{"formula": "splitting of surface-bound Ti(HN(CH₃)₂)(NH) into Ti(NH) and HN(CH₃)₂ adsorbates on the nitrogen/titanium-terminated (100) face of TiN", "xc": "optB88-vdW//rev-vdW-DF2", "remark": "the same calculation in rev-vdW-DF2 missed its lab check", "forward activation barrier from the adsorbed reactant [eV]": 0.94}
{"formula": "decomposition of CH₃CH₂CH₂CH* to CH₃CH₂CH₂C* and H* on the Sc/Si-terminated (010) surface of ScSi indexed with c < a < b", "xc": "RPBE//rev-vdW-DF2", "remark": "the program warned about an electronic state", "forward activation barrier from the adsorbed reactant [eV]": 0.98}
{"formula": "dissociation of adsorbed CH₃CH(CH₃)N into adsorbed CH₃C(CH₃)N and H on Cu(111)", "xc": "RPBE//rev-vdW-DF2", "forward activation barrier from the adsorbed reactant [eV]": 1.14}
{"formula": "the reaction AlH(CH2CHCH2)* → AlH* + CH2CHCH2* on Al/Rh-terminated RhAl(110)", "xc": "RPBE//rev-vdW-DF2", "forward activation barrier from the adsorbed reactant [eV]": 1.43}
{"formula": "*CH₂CHCC → *CHCHCC + *H on Al₃Ta(110) (Al-terminated)", "xc": "optB88-vdW//rev-vdW-DF2", "remark": "the same calculation in rev-vdW-DF2 missed its lab check", "forward activation barrier from the adsorbed reactant [eV]": 1.11}
{"formula": "MoCl(a) → Mo(a) + Cl(a) dissociation step on the Mo(111) facet", "xc": "optB88-vdW//rev-vdW-DF2", "remark": "the same calculation in rev-vdW-DF2 missed its lab check", "forward activation barrier from the adsorbed reactant [eV]": 0.39}
{"formula": "reaction SiH* → H* + Si* on Ni/Si-terminated NiSi(010) (axes b < a < c)", "xc": "rev-vdW-DF2", "remark": "this method missed its lab check", "forward activation barrier from the adsorbed reactant [eV]": 0.12}
{"formula": "surface reaction Al(C₂H₅)₃I* → Al(C₂H₅)₃* + I* on the Al-terminated γ-TiAl(110) surface", "xc": "rev-vdW-DF2", "remark": "this method missed its lab check; only an estimate, as no saddle converged; further bonds break past the saddle", "forward activation barrier from the adsorbed reactant [eV]": 0.33}
{"formula": "reaction cyclo[CH(SiI)CHCHCHCH]* → cyclo[CH(Si)CHCHCHCH]* + I* on Si-terminated hexagonal MoSi2(10-11)", "xc": "optB88-vdW//rev-vdW-DF2", "remark": "the same calculation in rev-vdW-DF2 missed its lab check", "forward activation barrier from the adsorbed reactant [eV]": 0.48}
{"formula": "Ir(211) surface reaction CF3COCHCOCF3(ad) → CF₃C(O)CC(CF₃)O(ad) + H(ad)", "case": "hfac: hexafluoroacetylacetonate", "xc": "r²SCAN+rVV10//rev-vdW-DF2", "remark": "the same calculation in rev-vdW-DF2 missed its lab check", "forward activation barrier from the adsorbed reactant [eV]": 0.81}
{"formula": "reaction Ru(dmbd)* → Ru* + dmbd* on Al-terminated RuAl(100)", "case": "dmbd: 2,3-dimethylbutadiene", "xc": "r²SCAN+rVV10//rev-vdW-DF2", "remark": "the same calculation in rev-vdW-DF2 missed its lab check; DFT didn't follow the whole path", "forward activation barrier from the adsorbed reactant [eV]": 1.59}
{"formula": "the reaction SiCl2F2* → SiCl2F* + F* on Si-terminated C54-TiSi2(111)", "xc": "r²SCAN+rVV10//rev-vdW-DF2", "remark": "the same calculation in rev-vdW-DF2 missed its lab check; DFT didn't follow the whole path", "forward activation barrier from the adsorbed reactant [eV]": 0.74, "transition-state energy relative to the gas-phase reactant [eV]": 0.41}
{"formula": "reaction cyclo[CCCHCHCH]* → CCHCHCHC* on Al/Ni-terminated NiAl(110)", "xc": "r²SCAN+rVV10//rev-vdW-DF2", "remark": "the same calculation in rev-vdW-DF2 missed its lab check", "forward activation barrier from the adsorbed reactant [eV]": 0.76}
{"formula": "dissociation of adsorbed CH₃CH₂CH₂ into adsorbed CH₃CHCH₂ and H on Rh(211)", "xc": "r²SCAN+rVV10//rev-vdW-DF2", "remark": "the same calculation in rev-vdW-DF2 missed its lab check; the slab's lower magnetic state isn't used", "forward activation barrier from the adsorbed reactant [eV]": 0.07}
{"formula": "the reaction CH2CHC* → CHCHC* + H* on N-terminated ε-TaN(10-11)", "xc": "rev-vdW-DF2", "remark": "this method missed its lab check", "forward activation barrier from the adsorbed reactant [eV]": 1.18}
{"formula": "the reaction SiBrCl3* → SiBrCl2* + Cl* on Si-terminated tetragonal WSi2(112)", "xc": "optB88-vdW//rev-vdW-DF2", "remark": "the same calculation in rev-vdW-DF2 missed its lab check; a lower path, on which other bonds change too, may exist", "forward activation barrier from the adsorbed reactant [eV]": 0.73, "transition-state energy relative to the gas-phase reactant [eV]": 0.17}
{"formula": "N(CH₃)₂ ligand loss, Hf(N(CH₃)₂)(NH₃)* → Hf(NH₃)* + N(CH₃)₂*, on the Hf/N-terminated (100) face of HfN", "xc": "RPBE//rev-vdW-DF2", "remark": "the program warned about an electronic state", "forward activation barrier from the adsorbed reactant [eV]": 1.19}
{"formula": "reaction acac* → CH3C(O)CHC(CH2)O* + H* on Si-terminated CoSi2(111)", "case": "acac: acetylacetonate", "xc": "optB88-vdW//rev-vdW-DF2", "remark": "the same calculation in rev-vdW-DF2 missed its lab check", "forward activation barrier from the adsorbed reactant [eV]": 0.65}
{"formula": "CCN(a) → C2(a) + N(a) on CoSi(100)-Co/Si", "xc": "r²SCAN+rVV10//rev-vdW-DF2", "remark": "the same calculation in rev-vdW-DF2 missed its lab check; the slab's lower magnetic state isn't used", "forward activation barrier from the adsorbed reactant [eV]": 1.39}
{"formula": "reaction Cu(hfac)2* → Cu(hfac)* + hfac* on Al-terminated θ-CuAl2(001) precovered with 3.8 C2H5 per nm²", "case": "1.83 nm² cell, hfac: hexafluoroacetylacetonate", "xc": "rev-vdW-DF2", "remark": "this method missed its lab check on clean surfaces' barriers; the surface itself rearranges; further bonds break past the saddle", "forward activation barrier from the adsorbed reactant [eV]": 0.30, "transition-state energy relative to the gas-phase reactant [eV]": -3.97, "transition-state destabilization relative to the clean surface, both energies referenced to the gas (positive = less stable) [eV]": 1.84}
{"formula": "Ir(cyclo[CCHCHCHCH])(CO)₂* → Ir(CO)₂* + cyclo[CCHCHCHCH]* on the Al/Ir-terminated IrAl(110) surface", "xc": "RPBE//rev-vdW-DF2", "forward activation barrier from the adsorbed reactant [eV]": 0.88}
{"formula": "dissociation of adsorbed AlH₃F into adsorbed AlH₃ and F on Ru(0001)", "xc": "rev-vdW-DF2", "remark": "this method missed its lab check", "forward activation barrier from the adsorbed reactant [eV]": 2.01}
{"formula": "the reaction SiH2* → SiH* + H* on W(110)", "xc": "RPBE//rev-vdW-DF2", "forward activation barrier from the adsorbed reactant [eV]": 0.03}
{"formula": "elementary step CNH₂* → NH₂* + C* on NbSi₂(101̄2) with Si termination", "xc": "RPBE//rev-vdW-DF2", "remark": "the surface itself rearranges", "forward activation barrier from the adsorbed reactant [eV]": 1.03}
{"formula": "elementary step Al(CH₃)* + * → Al* + CH₃* on CoAl(110) (Al/Co termination)", "xc": "RPBE//rev-vdW-DF2", "forward activation barrier from the adsorbed reactant [eV]": 1.66}
{"formula": "the reaction chain-C6* → CCCC* + C2* on Si-terminated TaSi2(10-12)", "case": "chain-C6: a chain of bare carbon atoms", "xc": "RPBE//rev-vdW-DF2", "forward activation barrier from the adsorbed reactant [eV]": 1.32}
{"formula": "(CH₃)₃CNH₂* dissociation to (CH₃)₃CNH* and H* on the Mo/N termination of β-Mo₂N(001)", "xc": "RPBE//rev-vdW-DF2", "forward activation barrier from the adsorbed reactant [eV]": 1.24, "transition-state energy relative to the gas-phase reactant [eV]": 0.78}
{"formula": "the reaction Al(Me-amd)(C2H5)2* → Al(Me-amd)(C2H5)* + C2H5* on Al/Sc-terminated Al3Sc(111)", "case": "Me-amd: N,N'-dimethylacetamidinate", "xc": "r²SCAN+rVV10//rev-vdW-DF2", "remark": "the same calculation in rev-vdW-DF2 missed its lab check", "forward activation barrier from the adsorbed reactant [eV]": 0.55, "transition-state energy relative to the gas-phase reactant [eV]": -0.93}
{"formula": "the reaction SiI2* → SiI* + I* on Ru/Si-terminated CsCl-type RuSi(110)", "xc": "optB88-vdW//rev-vdW-DF2", "remark": "the same calculation in rev-vdW-DF2 missed its lab check", "forward activation barrier from the adsorbed reactant [eV]": 0.06, "transition-state energy relative to the gas-phase reactant [eV]": -2.59}
{"formula": "H–acac bond cleavage in adsorbed Hacac to give acac* and H* on the (0001) face of Co", "case": "Hacac: acetylacetone (enol), acac: acetylacetonate", "xc": "RPBE//rev-vdW-DF2", "remark": "the reactant is unbound in this method, so this means little", "forward activation barrier from the adsorbed reactant [eV]": 0.75}
{"formula": "decomposition of adsorbed SiH₃N(C(CH₃)(NCH₃))(CH₃) to adsorbed Me-amd and SiH₃ on Si-terminated MnP-type RhSi(011) (lattice parameters b < a < c)", "case": "Me-amd: N,N'-dimethylacetamidinate", "xc": "optB88-vdW//rev-vdW-DF2", "remark": "the same calculation in rev-vdW-DF2 missed its lab check; a lower path, on which other bonds change too, may exist; it probably has a faster way to split; only an estimate, as no saddle converged", "forward activation barrier from the adsorbed reactant [eV]": 0.61, "transition-state energy relative to the gas-phase reactant [eV]": -1.12}
{"formula": "*SiCl₂ → *SiCl + *Cl on Mo₃Si(110) (Si-terminated)", "xc": "optB88-vdW//rev-vdW-DF2", "remark": "the same calculation in rev-vdW-DF2 missed its lab check", "forward activation barrier from the adsorbed reactant [eV]": 0.44, "transition-state energy relative to the gas-phase reactant [eV]": -1.89}